Calculated properties

[r2SCAN] Pt2Sn5 [R-3m]: formation energy = -0.3 eV per atom
[a fit to the RPA's screening (on r²SCAN's bands)] Be7N6Si [R-3m]: inverse range of the screening = 1.47 Å⁻¹